Calculated properties

- MnIBr2 (Cm): r²SCAN+U+rVV10 states at the Fermi level 0.55 per eV per atom
- hexagonal CuZr6Se2 (No. 189): r²SCAN states at the Fermi level 0.46 per eV per atom
- tetragonal Ir2VTa5 (No. 115): r²SCAN states at the Fermi level 0.37 per eV per atom
- monoclinic InNiLa3 (No. 12): r²SCAN states at the Fermi level 0.74 per eV per atom
- rhombohedral Rh3PdTe6 (No. 146): r²SCAN states at the Fermi level 0.59 per eV per atom
- monoclinic Mn2Zr2C3 (No. 12): r²SCAN states at the Fermi level 0.095 per eV per atom
- Pr6Pd13Cd4 (Im-3m): r²SCAN states at the Fermi level 0.30 per eV per atom
- W5Mn (Cmmm): r²SCAN states at the Fermi level 0.55 per eV per atom
- HfAgGa2 (P4/mmm): r²SCAN states at the Fermi level 0.30 per eV per atom
- HfRuIrGa (F-43m): r²SCAN states at the Fermi level 0.047 per eV per atom
- orthorhombic In4IrBa (No. 51): r²SCAN states at the Fermi level 0.29 per eV per atom
- tetragonal GaPd12Cr3 (No. 123): r²SCAN states at the Fermi level 1.18 per eV per atom
- CoTa2S5 (Cmcm): r²SCAN+rVV10 states at the Fermi level 0.13 per eV per atom
- tetragonal NiCuS2 (No. 122): r²SCAN states at the Fermi level 0.62 per eV per atom
- hexagonal ScLiGe (No. 189): r²SCAN states at the Fermi level 0.079 per eV per atom
- orthorhombic Ga5Ag7La (No. 44): r²SCAN states at the Fermi level 0.30 per eV per atom